First-principles data

Calculations on ordered Zn0.5Cd0.5Bi2O6 (Pm, #6) with SCAN (remark: doubtful: it includes the strain energy of another functional's geometry) yield an energy of mixing from ZnBi2O6 and CdBi2O6 in the Pmn21 structure of 7.392 meV/atom.